Simulation summary

LDA gives the (111) surface of vacancy-ordered double perovskite rubidium hexachlorozirconate (Fm-3m, #225) (t_film = 11.7 Å) a calculated smallest direct gap of 3.518 eV. vdW-DF2 predicts that the (100) surface of LaAgOSe (P4/nmm) (8.2 Å film) has a calculated smallest direct gap of 0.798 eV. HSE06 predicts that the (010) surface of Ca6SeTe5 (C2/m, #12) (t_film = 19.8 Å) has a calculated smallest direct gap of 2.154 eV. LDA predicts that the (11-20) surface of KZnSb (P-6m2, #187) (t_film = 9.0 Å) has a calculated smallest direct gap of 0.764 eV. HSE06 gives the (10-10) surface of MgPb3S4 (R-3m, #166) (t_film = 3.5 Å) a calculated smallest direct gap of 1.061 eV. HISS gives MgZrSe2 (P63/mmc) a calculated smallest direct gap of 1.385 eV. HSE06 gives the (110) surface of La2STe2 (Cmc21, #36) (t_film = 8.7 Å) a calculated smallest direct gap of 1.993 eV. r2SCAN+D3(BJ)+SOC gives CdClI (P21/m) a calculated smallest direct gap of 2.874 eV.